Computed values

rev-vdW-DF2 run on bare Al(111) surface, ordered monolayer of the phosphonic acid C12H27O3P (R-PO(OH)2 → RPO3* + H2, R = dodecyl), 4.15 molecules per nm², 2 per cell (remark: not checked against measurements; a thicker slab binds a little more weakly) finished: reaction energy per molecule (from the uncoated surface and the gas, negative if favourable) = -4.14 eV, reaction energy per area (from the uncoated surface and the gas, negative if favourable) = -17.2 eV/nm²
optB88-vdW on rev-vdW-DF2 geometries run on bare (110) surface of NiAl, ordered monolayer of the carboxylic acid C12H22O2 (R-COOH → RCOO* + ½ H2, R = undec-10-enyl), 3.46 molecules per nm², 2 per cell (remark: not checked against measurements) finished: reaction energy per molecule (from the uncoated surface and the gas, negative if favourable) = -2.76 eV
rev-vdW-DF2 run on bare Ni(111) surface, ordered monolayer of the amine C8H19N (R-NH2 → RNH2*, R = octyl), 3.85 molecules per nm², 1 per cell (remark: not checked against measurements) finished: reaction energy per molecule (from the uncoated surface and the gas, negative if favourable) = -1.46 eV, reaction energy per area (from the uncoated surface and the gas, negative if favourable) = -5.6 eV/nm², work function of the uncoated surface = 5.37 eV
BEEF-vdW on rev-vdW-DF2 geometries run on bare (100) surface of MgO, ordered monolayer of the carboxylic acid C11H5F17O2 (R-COOH → RCOO* + H*, R = 1H,1H,2H,2H-perfluorodecyl, H* on a surface anion), 3.79 molecules per nm², 2 per cell (remark: not checked against measurements) finished: reaction energy per molecule (from the uncoated surface and the gas, negative if favourable) = -1.98 eV
rev-vdW-DF2 run on bare Ir(111) surface, ordered monolayer of the phosphonic acid C10H6F17O3P (R-PO(OH)2 → RPO3H* + ½ H2, R = 1H,1H,2H,2H-perfluorodecyl), 2.24 molecules per nm², 1 per cell (remark: not checked against measurements; a thicker slab probably binds a little more strongly) finished: reaction energy per molecule (from the uncoated surface and the gas, negative if favourable) = -1.59 eV, reaction energy per area (from the uncoated surface and the gas, negative if favourable) = -3.6 eV/nm²
r²SCAN+rVV10 on rev-vdW-DF2 geometries run on bare (100) surface of TiC, ordered monolayer of the amine C8H19N (R-NH2 → RNH2*, R = octyl), 3.57 molecules per nm², 1 per cell (remark: not checked against measurements) finished: reaction energy per molecule (from the uncoated surface and the gas, negative if favourable) = -1.58 eV, work function of the uncoated surface = 4.57 eV